Calculated properties

SCAN run on tetragonal Mg₄SSeTe₂ (space group P4̄2m), (001)-plane biaxial strain: +1% finished: volume = 28.7 Å³ per atom
MACE-MPA-0+D3(BJ) (machine-learned potential) run on trigonal lanthanum yttrium sulfide (space group P3m1), under uniaxial strain of +1% in the [112̄0] direction, other dimensions fixed finished: lowest optical phonon at the zone centre (negative if imaginary) = 72.45 cm⁻¹
DFT (PBE) run on tetragonal tungsten triselenide (space group P4/nmm) finished: volume = 34.8 Å³ per atom
DFT (r2SCAN) run on orthorhombic In₂Ga₃As₅ (space group Imm2), (001)-plane biaxial strain: -0.8% finished: calculated band gap = 0.45 eV; vs expt.: Ga0.6In0.4As (alloy, F-43m): band gap 0.9 eV (polycrystal, direct, n-type, extrapolated to 0 K, optical absorption)
MACE-MPA-0 (machine-learned potential) run on CoPd2Ni (space group P4/mmm), -1.5% biaxial strain in the (110) plane finished: energy relative to the unstrained cell = 6.325 meV/atom, mean in-plane stress, positive in tension = -5.134 GPa
DFT (PBEsol) run on BaCaTi2O6 (space group P4/mmm), -2% uniaxial strain along [001] finished: lattice constant a = 5.567 Å, lattice constant c = 3.825 Å, density = 5.170 g/cm³, mean distance to the nearest neighbour = 2.102 Å, shortest distance from Ti to its first shell of neighbours = 1.912 Å, longest distance from Ti to its first shell of neighbours = 1.969 Å
SevenNet-0 (machine-learned potential) run on rhombohedral lithium bismuthate (space group R3̄c), pressurized to 8 GPa finished: volume = 11.8 Å³ per atom
EAM (force field) run on cubic aluminum (space group Fm3̄m) finished: longitudinal speed of sound in a polycrystal = 6.359 km/s, transverse speed of sound in a polycrystal = 3.084 km/s, elastic Debye temperature = 404.4 K; vs expt.: longitudinal speed of sound 6.26 km/s (293 K, isotropic solid), transverse speed of sound 3080 m/s (mean value), Debye temperature 398 K (calorimetric, fitted to heat capacity curve)